Relaxed structures from a DFT study of Ge on Ga's site at the As core of the 90° Shockley partial in GaAs (F-43m)

They can include metastable forms and reference structures, such as a clean host or a free molecule. Learned potentials proposed many of the starting structures, and made any amorphous part.

The defect in the dipole's cell (As288Ga287Ge, charge +1), relaxed in r2SCAN:
576
Lattice="19.6274 -19.6999 0.0151 21.968 19.6999 -0.0305 0 0 16.0337" pbc="T T T"
Ga 22.727 -15.994 0.01
As 15.682 -13.52 0.009
As 22.624 -13.538 0.007
Ga 18.007 -12.702 0.01
As 10.981 -10.254 0.024
As 17.971 -10.245 0.008
Ga 20.292 -9.431 0.005
As 20.324 -6.973 0.006
As 27.198 -6.992 -0.001
Ga 22.641 -6.151 0.002
Ga 29.501 -6.206 0.016
Ga 8.594 -6.115 0.018
Ga 15.704 -6.138 0.001
As 8.502 -3.66 0.018
As 22.763 -3.691 -0.001
As 29.554 -3.747 0.01
Ga 3.81 -2.865 0.015
Ga 18.19 -2.867 0
As 18.533 -0.424 0
Ga 1.101 0.419 0.022
As 35.446 2.843 -0.001
As 21.139 2.871 -0.005
Ga 16.639 3.749 -0.002
Ga 23.468 3.709 -0.008
Ga 37.76 3.729 -0.019
As 30.597 6.109 0.03
As 16.708 6.184 0.004
As 23.579 6.164 -0.003
Ga 19.001 6.989 -0.004
Ga 25.906 6.979 0
Ga 32.935 6.957 0.001
As 12.131 9.408 -0.014
As 19.021 9.436 0
As 25.944 9.439 -0.002
Ga 14.426 10.199 0.024
Ga 21.317 10.263 -0.007
Ga 28.269 10.264 0.01
As 21.278 12.72 -0.01
As 28.244 12.727 -0.006
Ga 16.681 13.46 -0.011
Ga 23.581 13.544 -0.012
As 23.47 16 -0.022
Ga 18.846 16.796 -0.022
As 3.442 -0.415 0.079
Ga 7.906 0.399 0.06
Ga 30.576 3.627 0.078
As 14.399 12.641 0.066
Ga 31.862 -3.022 0.208
Ga 13.888 0.616 0.267
As 32.408 -0.628 0.713
Ga 11.642 0.608 1.302
As 34.734 -0.629 1.721
Ga 12.178 -6.049 1.944
As 12.24 -3.568 1.853
As 28.779 -0.475 1.944
Ga 24.323 0.428 1.93
Ga 39.273 0.454 1.946
As 10.969 2.929 1.895
Ga 8.704 7.008 1.944
As 16.99 -16.802 2.002
Ga 19.302 -15.975 2.014
As 19.173 -13.528 2.012
As 26.045 -13.507 1.988
Ga 14.472 -12.742 2.015
Ga 21.481 -12.711 2.01
As 14.465 -10.262 2.011
As 21.44 -10.258 2.007
As 28.304 -10.26 1.988
Ga 30.613 -9.514 2
Ga 9.814 -9.386 2.03
Ga 16.802 -9.431 2.015
Ga 23.742 -9.433 2.006
As 30.601 -7.084 2.006
As 16.84 -6.964 2.019
As 23.767 -6.981 2.005
As 9.828 -6.896 2.017
Ga 19.177 -6.152 2.011
Ga 26.071 -6.176 2
As 5.023 -3.669 2.027
As 19.305 -3.692 2.016
As 26.162 -3.718 1.997
Ga 35.101 -3.065 2.015
Ga 21.641 -2.857 2
Ga 28.463 -2.934 2.011
Ga 14.684 -2.809 1.978
As 21.97 -0.409 1.983
Ga 17.499 0.411 2.03
As 4.238 2.873 1.999
As 17.715 2.868 2.003
As 24.633 2.875 1.986
Ga 34.134 3.563 1.994
Ga 20.016 3.698 2.002
Ga 27.002 3.674 1.995
Ga 6.494 3.754 1.96
Ga 13.211 3.817 1.968
As 27.084 6.143 1.999
As 34.102 6.066 2.002
As 13.268 6.236 2
As 20.125 6.154 2.001
Ga 15.572 6.98 2.009
Ga 22.431 6.988 2.001
Ga 29.429 6.951 2.038
As 15.578 9.417 2.024
As 22.469 9.446 2
As 29.46 9.436 2.014
Ga 17.868 10.234 2.006
Ga 24.783 10.272 2
As 17.83 12.685 2.003
As 24.759 12.733 1.995
Ga 20.114 13.519 1.996
Ga 27.077 13.571 2.001
As 20.004 15.978 1.98
Ga 22.286 16.815 1.982
As 21.951 19.274 1.994
Ga 32.885 -6.311 2.111
Ga 7.345 -2.792 2.064
As 15.209 -0.399 2.059
Ga 4.646 0.425 2.065
As 31.696 2.769 2.135
As 32.844 -3.875 2.236
As 7.027 -0.339 2.204
Ga 31.018 0.396 2.448
As 11.754 -0.361 3.633
Ga 11.192 -2.75 3.913
As 38.106 -0.419 3.925
Ga 27.639 0.407 3.902
Ge 35.706 0.397 3.873
Ga 9.858 3.799 3.923
As 9.845 6.231 3.941
As 20.443 -16.818 4.019
Ga 22.738 -15.99 4.021
As 15.672 -13.546 4.017
As 22.62 -13.542 4.014
Ga 18.003 -12.718 4.015
Ga 24.913 -12.721 4.007
As 10.981 -10.261 4.027
As 17.97 -10.261 4.014
As 24.865 -10.275 4.007
Ga 27.16 -9.48 3.997
Ga 13.304 -9.384 4.006
Ga 20.291 -9.441 4.011
As 20.326 -6.984 4.01
As 27.156 -7.046 4.004
As 13.323 -6.897 3.983
Ga 29.463 -6.338 4.01
Ga 22.639 -6.154 4.006
Ga 15.681 -6.108 4.021
Ga 8.672 -6 4.027
As 29.454 -3.921 3.999
As 36.238 -3.782 4.031
As 22.757 -3.698 4.002
As 15.778 -3.642 4.029
As 8.699 -3.493 4.031
Ga 3.786 -2.877 4.019
Ga 25.07 -2.875 3.997
Ga 18.16 -2.848 4.017
As 3.441 -0.422 4.019
As 25.343 -0.421 3.972
Ga 1.129 0.431 3.996
Ga 14.053 0.396 4.047
Ga 20.87 0.421 4.021
As 28.142 2.831 4.023
As 14.284 2.869 3.955
As 21.152 2.872 4.002
As 35.428 2.858 4.001
As 7.574 2.997 3.989
Ga 16.578 3.682 4.001
Ga 23.482 3.705 3.994
Ga 37.791 3.7 3.981
As 16.679 6.137 4.011
As 23.592 6.166 3.999
Ga 32.934 6.948 4.008
Ga 12.135 7.013 4.002
Ga 18.977 6.959 4.005
Ga 25.92 6.991 4
As 12.126 9.441 4.008
As 19.008 9.412 4.006
As 25.966 9.46 4
Ga 14.435 10.188 4.036
Ga 21.305 10.248 4.004
Ga 28.297 10.305 4.01
As 21.27 12.706 4
As 28.305 12.788 3.999
Ga 16.687 13.459 4.018
Ga 23.572 13.53 3.997
As 23.455 15.986 3.987
Ga 18.851 16.793 3.983
As 18.522 -0.406 4.074
Ga 30.555 3.624 4.124
As 30.59 6.105 4.071
As 14.418 12.62 4.076
Ga 31.661 -3.048 4.24
Ga 8.068 0.608 4.288
As 31.146 -0.642 4.76
Ga 10.309 0.597 5.328
As 28.847 -0.621 5.761
As 34.772 -0.477 5.93
As 10.939 2.921 5.905
As 16.97 -16.812 6.03
Ga 19.288 -15.986 6.025
As 19.164 -13.535 6.024
As 26.045 -13.504 6.025
Ga 14.51 -12.698 6.023
Ga 21.475 -12.719 6.021
As 21.432 -10.265 6.019
As 28.308 -10.261 6.001
As 14.484 -10.233 6.006
Ga 30.609 -9.486 6.029
Ga 9.815 -9.391 6.03
Ga 16.817 -9.422 6.016
Ga 23.734 -9.443 6.01
As 30.602 -7.054 6.037
As 16.854 -6.964 6.01
As 23.754 -6.993 6.012
As 9.827 -6.901 6.029
Ga 19.188 -6.151 6.013
Ga 26.058 -6.204 6.01
Ga 12.174 -6.051 6.008
As 26.123 -3.757 6.009
As 4.998 -3.699 6.015
As 19.315 -3.696 6.008
As 12.228 -3.564 6.005
Ga 28.42 -3.026 5.983
Ga 35.083 -2.969 6.011
Ga 21.65 -2.863 6.008
Ga 7.307 -2.812 6.014
As 21.985 -0.416 6.017
Ga 24.301 0.44 5.996
Ga 39.265 0.442 5.969
As 4.235 2.879 6.014
As 17.694 2.864 6.01
As 24.616 2.885 6.007
Ga 13.23 3.71 5.969
Ga 20.01 3.687 6.003
Ga 26.969 3.704 6
Ga 6.501 3.756 6.019
As 20.12 6.147 6.008
As 13.255 6.16 5.99
As 27.072 6.163 6.013
As 34.157 6.151 6.006
Ga 8.71 7 5.962
Ga 15.552 6.954 6.016
Ga 22.43 6.976 6.003
Ga 29.413 6.979 6.049
As 15.571 9.398 6.037
As 22.466 9.435 6.006
As 29.454 9.454 6.022
Ga 17.866 10.213 6.012
Ga 24.78 10.258 6.005
As 17.839 12.662 6.012
As 24.749 12.717 6
Ga 20.116 13.523 6.002
Ga 27.065 13.548 5.997
As 20.007 15.987 5.995
Ga 22.292 16.824 5.99
As 21.978 19.285 5.962
Ga 32.897 -6.295 6.091
Ga 14.64 -2.781 6.056
As 6.749 -0.402 6.096
Ga 4.471 0.418 6.054
Ga 17.324 0.419 6.07
As 31.893 2.837 6.149
Ga 34.217 3.69 6.066
As 32.864 -3.855 6.168
As 14.931 -0.331 6.196
Ga 32.519 0.462 6.445
As 10.195 -0.389 7.638
Ga 10.815 -2.775 7.913
As 25.503 -0.42 7.937
Ga 27.891 0.421 7.898
Ga 35.944 0.415 7.899
Ga 9.873 3.769 7.925
As 20.435 -16.823 8.032
Ga 22.728 -15.994 8.029
As 15.682 -13.521 8.031
As 22.625 -13.538 8.025
Ga 18.007 -12.702 8.031
Ga 24.908 -12.679 8.017
As 10.98 -10.252 8.036
As 17.971 -10.245 8.026
As 24.878 -10.236 8.016
Ga 13.314 -9.413 8.015
Ga 20.292 -9.431 8.023
Ga 27.182 -9.44 8.005
As 20.324 -6.973 8.023
As 27.199 -6.991 8.015
As 13.354 -6.941 7.99
Ga 22.641 -6.151 8.019
Ga 29.502 -6.204 8.034
Ga 8.594 -6.115 8.034
Ga 15.704 -6.138 8.017
As 36.227 -3.793 8.006
As 8.502 -3.659 8.034
As 15.831 -3.683 8.011
As 22.762 -3.691 8.017
As 29.558 -3.745 8.025
Ga 3.811 -2.865 8.031
Ga 18.19 -2.867 8.017
Ga 25.08 -2.863 8.009
As 18.532 -0.424 8.017
As 38.226 -0.438 7.978
Ga 1.105 0.42 8.043
Ga 20.851 0.423 8
As 35.449 2.838 8.032
As 7.629 2.879 7.999
As 21.139 2.872 8.012
As 28.178 2.86 7.982
As 14.358 2.998 8.006
Ga 16.639 3.749 8.015
Ga 23.468 3.71 8.009
Ga 37.761 3.728 8.014
As 30.597 6.111 8.047
As 9.84 6.203 7.961
As 16.708 6.184 8.021
As 23.578 6.164 8.014
Ga 12.138 6.976 7.991
Ga 19.001 6.988 8.014
Ga 25.906 6.98 8.018
Ga 32.934 6.959 8.017
As 12.131 9.408 8.002
As 19.021 9.436 8.02
As 25.944 9.44 8.015
Ga 14.426 10.2 8.041
Ga 21.317 10.263 8.01
Ga 28.269 10.264 8.027
As 21.279 12.72 8.008
As 28.244 12.728 8.011
Ga 16.684 13.459 8.007
Ga 23.582 13.543 8.005
As 23.472 16 7.997
Ga 18.85 16.794 8.002
As 3.446 -0.415 8.091
Ga 7.906 0.399 8.076
Ga 30.572 3.629 8.108
As 14.401 12.643 8.084
Ga 31.865 -3.018 8.228
Ga 13.888 0.616 8.284
As 32.43 -0.626 8.72
Ga 11.642 0.608 9.318
As 34.72 -0.615 9.751
As 12.24 -3.567 9.869
Ga 24.323 0.429 9.948
As 10.969 2.929 9.911
As 16.983 -16.81 10.033
Ga 19.291 -15.978 10.035
As 19.173 -13.529 10.031
As 26.046 -13.507 10.005
Ga 14.471 -12.735 10.037
Ga 21.48 -12.711 10.027
As 14.466 -10.256 10.027
As 21.441 -10.258 10.024
As 28.305 -10.26 10.004
Ga 30.613 -9.512 10.017
Ga 9.815 -9.387 10.046
Ga 16.803 -9.428 10.032
Ga 23.743 -9.432 10.023
As 30.602 -7.083 10.023
As 16.84 -6.962 10.036
As 23.768 -6.98 10.021
As 9.828 -6.896 10.033
Ga 19.178 -6.15 10.029
Ga 26.072 -6.175 10.017
Ga 12.178 -6.048 9.96
As 5.022 -3.669 10.044
As 19.305 -3.691 10.033
As 26.164 -3.717 10.013
Ga 35.099 -3.035 10.024
Ga 21.641 -2.857 10.017
Ga 28.467 -2.934 10.027
Ga 14.684 -2.809 9.995
As 28.788 -0.475 9.961
As 21.971 -0.409 10
Ga 17.498 0.411 10.047
Ga 39.275 0.439 10
As 4.239 2.872 10.018
As 17.715 2.868 10.02
As 24.633 2.875 10.003
Ga 34.146 3.583 10.035
Ga 20.016 3.699 10.019
Ga 27.002 3.675 10.014
Ga 6.494 3.753 9.977
Ga 13.211 3.818 9.984
As 27.084 6.143 10.016
As 34.1 6.08 10.013
As 13.269 6.236 10.017
As 20.125 6.154 10.019
Ga 8.704 7.008 9.961
Ga 15.572 6.981 10.025
Ga 22.431 6.988 10.019
As 15.579 9.418 10.041
As 22.469 9.446 10.018
As 29.46 9.436 10.031
Ga 17.867 10.238 10.024
Ga 24.783 10.273 10.018
As 17.829 12.688 10.023
As 24.758 12.734 10.013
Ga 20.114 13.521 10.014
Ga 27.077 13.571 10.018
As 20.004 15.977 10.004
Ga 22.284 16.817 10
As 21.956 19.275 10.005
Ga 32.885 -6.305 10.13
Ga 7.344 -2.793 10.081
As 15.208 -0.399 10.076
Ga 4.645 0.424 10.082
Ga 29.43 6.951 10.058
As 7.027 -0.34 10.22
As 31.704 2.777 10.152
As 32.849 -3.87 10.252
Ga 31.03 0.403 10.456
As 11.752 -0.361 11.65
Ga 11.191 -2.75 11.93
As 38.072 -0.429 11.935
Ga 27.643 0.407 11.917
Ga 35.694 0.421 11.9
Ga 9.859 3.799 11.939
As 20.44 -16.821 12.036
Ga 22.734 -15.992 12.038
As 15.677 -13.537 12.033
As 22.62 -13.543 12.031
Ga 18.002 -12.712 12.032
Ga 24.912 -12.722 12.024
As 10.98 -10.258 12.044
As 17.972 -10.256 12.03
As 24.865 -10.276 12.024
Ga 27.16 -9.48 12.014
Ga 13.304 -9.382 12.023
Ga 20.293 -9.438 12.028
As 20.328 -6.982 12.027
As 27.156 -7.046 12.021
As 13.323 -6.895 12
Ga 29.464 -6.337 12.026
Ga 22.64 -6.153 12.023
Ga 15.681 -6.107 12.038
Ga 8.673 -6.001 12.045
As 29.457 -3.921 12.015
As 36.233 -3.766 12.047
As 22.759 -3.697 12.018
As 15.778 -3.641 12.046
As 8.698 -3.494 12.048
Ga 3.783 -2.877 12.037
Ga 25.072 -2.875 12.013
Ga 18.16 -2.848 12.034
As 3.441 -0.422 12.036
As 25.346 -0.421 11.988
Ga 1.127 0.425 12.014
Ga 20.87 0.421 12.038
As 28.144 2.831 12.039
As 14.284 2.869 11.972
As 21.152 2.873 12.019
As 35.415 2.862 12.015
As 7.575 2.997 12.006
Ga 16.578 3.682 12.017
Ga 23.482 3.705 12.012
Ga 37.753 3.709 11.997
As 16.679 6.137 12.027
As 9.845 6.231 11.958
As 23.593 6.167 12.016
Ga 12.136 7.013 12.018
Ga 18.977 6.96 12.022
Ga 25.921 6.991 12.018
Ga 32.935 6.952 12.026
As 12.127 9.442 12.025
As 19.008 9.414 12.023
As 25.967 9.461 12.017
Ga 21.304 10.249 12.022
Ga 28.298 10.305 12.027
As 21.269 12.706 12.017
As 28.304 12.788 12.016
Ga 16.683 13.48 12.034
Ga 23.57 13.532 12.014
As 23.453 15.987 12.005
Ga 18.848 16.818 11.998
As 18.522 -0.405 12.091
Ga 14.052 0.396 12.064
Ga 30.559 3.618 12.145
As 30.593 6.102 12.089
Ga 14.435 10.191 12.053
As 14.418 12.622 12.093
Ga 31.664 -3.044 12.256
Ga 8.065 0.607 12.304
As 31.153 -0.639 12.777
Ga 10.308 0.597 13.347
As 28.851 -0.621 13.774
Ga 39.252 0.426 13.942
As 10.939 2.921 13.922
As 16.96 -16.819 14.033
Ga 19.275 -15.99 14.037
As 19.162 -13.537 14.039
As 26.044 -13.505 14.042
Ga 14.508 -12.693 14.034
Ga 21.473 -12.721 14.037
As 21.432 -10.266 14.035
As 28.307 -10.262 14.018
As 14.485 -10.229 14.023
Ga 30.608 -9.488 14.045
Ga 9.816 -9.392 14.049
Ga 16.818 -9.419 14.032
Ga 23.734 -9.443 14.026
As 16.855 -6.962 14.027
As 23.754 -6.994 14.029
As 9.827 -6.902 14.047
Ga 19.188 -6.15 14.029
Ga 26.058 -6.204 14.026
Ga 12.175 -6.051 14.025
As 26.125 -3.757 14.026
As 4.997 -3.698 14.033
As 19.316 -3.696 14.025
As 12.228 -3.564 14.023
Ga 28.422 -3.026 13.998
Ga 21.651 -2.863 14.025
Ga 35.071 -2.943 14.03
Ga 7.306 -2.812 14.032
As 34.769 -0.476 13.95
As 21.986 -0.416 14.033
Ga 24.303 0.44 14.012
As 4.235 2.878 14.03
As 17.694 2.864 14.027
As 24.617 2.885 14.024
Ga 13.23 3.71 13.986
Ga 20.01 3.687 14.02
Ga 26.971 3.703 14.016
Ga 34.224 3.7 14.048
Ga 6.501 3.755 14.035
As 20.12 6.147 14.024
As 13.254 6.16 14.006
As 27.074 6.163 14.029
As 34.153 6.159 14.027
Ga 8.709 6.999 13.979
Ga 15.552 6.955 14.033
Ga 22.43 6.976 14.02
As 22.466 9.435 14.023
As 29.454 9.453 14.039
Ga 17.864 10.219 14.028
Ga 24.78 10.258 14.021
As 17.835 12.668 14.026
As 24.749 12.718 14.016
Ga 20.113 13.527 14.019
Ga 27.065 13.548 14.014
As 20.002 15.987 14.006
Ga 22.286 16.827 14.007
As 21.972 19.287 13.983
As 30.6 -7.057 14.054
Ga 32.894 -6.296 14.106
Ga 14.64 -2.781 14.073
As 6.748 -0.402 14.115
Ga 4.468 0.416 14.072
Ga 17.324 0.419 14.087
Ga 29.415 6.978 14.064
As 15.571 9.399 14.053
As 32.862 -3.859 14.186
As 14.93 -0.331 14.213
As 31.902 2.829 14.165
Ga 32.537 0.449 14.47
As 10.195 -0.389 15.656
Ga 10.815 -2.776 15.931
Ga 27.893 0.42 15.909
Ga 35.943 0.424 15.881
Ga 9.873 3.769 15.942
As 20.434 -16.823 16.043
Ga 24.907 -12.68 16.033
As 24.877 -10.236 16.033
Ga 13.313 -9.414 16.032
Ga 27.182 -9.441 16.021
As 13.354 -6.942 16.008
As 36.222 -3.791 16.018
As 15.831 -3.683 16.029
Ga 25.081 -2.863 16.025
As 25.503 -0.42 15.953
As 38.223 -0.437 15.979
Ga 20.852 0.422 16.016
As 7.629 2.879 16.016
As 28.18 2.859 15.998
As 14.358 2.998 16.023
As 9.84 6.203 15.978
Ga 12.137 6.975 16.008
